tetragonal Y6Co4NiPd (I4/mmm, no. 139), -1.2% [100] uniaxial strain
functional: HISS
net moment: 0.20 μB per atom